Computed values

Within DFT-PBEsol, Ge₇Si₃ [Imm2] is found to have a calculated minimum direct band gap of 0.751 eV.
Within DFT-PBEsol, CuNaCl₂ [P4/mmm] is found to have a calculated minimum direct band gap of 1.173 eV.
Cr₄MgO₈ [F4̄3m] (no spin) was studied in revPBE (remark: doubtful: it includes the strain energy of another functional's geometry), where its energy difference ΔE relative to the ferromagnetically initialised solution equals 602.6 meV per Cr atom.
Within DFT-r2SCAN, TiMgO₃ [P4mm] is found to have a lowest zone-center optical phonon frequency (negative if imaginary) of 102.2 1/cm, an ε∞ (isotropic average) of 3.817 and an orientationally averaged refractive index in the long-wavelength limit of 1.954. As measured, TiMgO3 (geikielite (hexagonal), R-3) has a refractive index of 2.19 (mean index).
A sheet of SiP (-2% biaxial strain in its plane) was studied in LAK, where its valence band maximum below the vacuum level equals 6.17 eV.
Within rVV10, Ga2AlBN4 [Cm] is found to have a lattice parameter a of 14.57 Å, a unit-cell edge length b of 2.977 Å, a unit cell dimension c of 5.246 Å, a mass density of 3.646 g/cm^3, a mean nearest-neighbour distance of 1.690 Å and a β angle of the conventional unit cell of 111.0 deg.
HgCdAsBr [R3m] (-1.2% uniaxial strain along [0001]) was studied in DFT-PBEsol, where its calculated energy gap equals 0.00 eV.
Fe₂BiSbO₆ [Cm] (+2% biaxial strain in the (100) plane, other dimensions held) was studied in PW91, where its max. atomic spin moment ms equals 3.857 μ_B.